DFT results

Task: estimate the RPBE on rescaled r2SCAN geometries result for the substitutional F-S pair (both on Cu sites) in copper (space group Fm-3m) (cell with 108 lattice sites, actual separation 3.74 Å, nominal site separation 4.37 Å, 2 mutual host neighbours) (remark: the same calculation in r2SCAN missed its lab check on indium's pairs in Cu and Ag).
Answer: E_bind (> 0 attractive, < 0 repulsive) 0.013 eV